{"formula": "TiN(001)/m-HfO2(010)/TiN(001) stack with 7.5 excess O nm⁻² and an interstitial O", "case": "at interface 1, within the outer electrode plane, coverage 9.4×10¹³ cm⁻²", "xc": "r²SCAN", "remark": "one site in one model; the defect moves or rebonds away from this site; includes a wider rearrangement of the stack; only its sign was checked against measurements", "electron barrier shift (positive for an increase in effective work function) [eV]": -0.01}